Computed values

AM05 run on CuSn5O6 (P4mm) (remark: doubtful: it includes the strain energy of another functional's geometry) finished: formation energy = -1.10 eV per atom
r²SCAN run on KLaZr2O6 (Pmma) (remark: doubtful: it includes the strain energy of another functional's geometry) finished: formation energy = -3.56 eV per atom
GGA-PBEsol run on Sn5Ge3Si4 (P3m1) finished: formation energy = 0.13 eV per atom
DFT-LDA run on SiGe (Imm2) (remark: doubtful: it includes the strain energy of another functional's geometry) finished: formation energy = 0.02 eV per atom
PET-OMat-S (machine-learned potential) run on V2S5 (Cmmm), started as P2/m finished: formation energy = -0.39 eV per atom
PBE+U run on RbLiFeO2 (C2/m) finished: formation energy = -1.67 eV per atom
DFT-LDA run on Ga4PNSb2 (I-4) finished: formation energy = -0.21 eV per atom
PBE+D3(BJ) run on Au4Ge3 (R-3m) finished: formation energy = 0.10 eV per atom
PET-OMat-S (machine-learned potential) run on HfIr2 (Fd-3m) finished: formation energy = -0.67 eV per atom
GGA-PBEsol run on HfZr2TiN4 (C2/m) finished: formation energy = -1.94 eV per atom
GGA-PBE run on TbNiSn (Pnma) finished: formation energy = -0.67 eV per atom
MACE-MPA-0 (machine-learned potential) run on BaTiS3 (P3m1) finished: formation energy = -1.28 eV per atom
LAK run on HfTiSSe3 (P3m1) (remark: doubtful: it includes the strain energy of another functional's geometry) finished: formation energy = -1.38 eV per atom
GGA-PBEsol run on beta′-ZnAu finished: formation energy = -0.22 eV per atom [expt.: formation enthalpy -46.1 kJ/mol (298 K)]
PET-MAD-S 1.6 (machine-learned potential) run on Al2Te3 (aluminum telluride) (Cc) finished: formation energy = -0.57 eV per atom [expt.: Al2Te3 (phase not stated): formation enthalpy -78 kcal/mol (298 K, combustion microbomb calorimetry)]
MACE-MPA-0 (machine-learned potential) run on MnFe5Ni6 (P4/mmm) finished: formation energy = -0.04 eV per atom